Simulation summary

When BaSrCu2Ge6 (Amm2) is calculated with BEEF-vdW, the E_f is -0.32 eV per atom.

When Ti6Rh8NiPd (I4/mmm) is calculated with DFT-LDA (remark: doubtful: it includes the strain energy of another functional's geometry), the E_f is -0.64 eV per atom.